First-principles data

formula	case	functional	remark	result
Cu solute at the Σ13 (31-40)/[0001] symmetrical tilt grain boundary of hcp Ru	X_Ru substitutional at the GB, distance to GB plane 2.5 Å, one X atom per 0.83 nm²	r2SCAN meta-GGA	this method missed its lab check	energy of the segregated solute minus that of the solute on a substitutional site in bulk Ru -0.25 eV
copper at the coincidence interface joining Ru(0001) to β-Si3N4(0001)	Ru-site substitutional solute 1.2 Å off the interface plane, 1 solute per 1.58 nm², 25:3 surface-cell ratio, 30° in-plane rotation, Si3N4 under 2.6% and 2.6% strain	r2SCAN meta-GGA	not checked against measurements; an idealized interface, with no sites tried inside the Si3N4	energy of the segregated solute minus that of the solute on a substitutional site in bulk Ru -0.77 eV
Cu at the Ru(0001)/TiN(111) coincidence interface with Ti-terminated TiN	1 solute per 1.01 nm², 16:13 surface unit cell match, twist angle 13.9°, TiN strain 0.3% and 0.3%	r2SCAN meta-GGA	not checked against measurements; an idealized interface, with no sites tried inside the TiN	segregation energy at the most stable site, relative to a substitutional site in bulk Ru (negative = favorable segregation) -0.62 eV